We ran r2SCAN on the (001) surface of InAl8 (I4/mmm) (6.0 Å film) (remark: doubtful) and found that its electronic density of states near the Fermi level (within about 0.2 eV) is 0.482 states/eV per atom.
We ran r2SCAN on the (101) surface plane of tetragonal Pd2AgCu3 (P4/mmm, tetragonal) (11.4 Å film) and found that its electronic density of states near the Fermi level (within about 0.2 eV) is 0.269 states/eV per atom.
When the (110) surface of TaMn4Al3 (P4/mmm) (4.2 Å film) is calculated with HISS (remark: doubtful), the electronic density of states near the Fermi level (within about 0.2 eV) is 0.366 states/eV per atom and the degree of spin polarisation around EF is -33.07 %.
We ran HSE06 on the (001) surface plane of tetragonal Sr8Ca (I4/mmm, tetragonal) (11.8 Å film) and found that its electronic density of states near the Fermi level (within about 0.2 eV) is 1.133 states/eV per atom.
We ran HISS on the (100) surface plane of tetragonal Co3Pt4Ni (I4/mmm, tetragonal) (3.8 Å film) and found that its electronic density of states near the Fermi level (within about 0.2 eV) is 0.265 states/eV per atom, its degree of spin polarisation around EF is -40.61 % and its maximum atom-resolved spin moment is 2.717 μB.
We ran r2SCAN on the (100) surface plane of orthorhombic Ru3Ir (Imm2, orthorhombic) (8.1 Å film) and found that its electronic density of states near the Fermi level (within about 0.2 eV) is 1.442 states/eV per atom.
When orthorhombic SnGe3 (Cmcm, orthorhombic) is calculated with HSE06, the electronic density of states near the Fermi level (within about 0.2 eV) is 0.011 states/eV per atom.
We ran optB86b-vdW on the (010) surface plane of orthorhombic TaW2Mo (Imm2, orthorhombic) (4.5 Å film) and found that its electronic density of states near the Fermi level (within about 0.2 eV) is 1.249 states/eV per atom.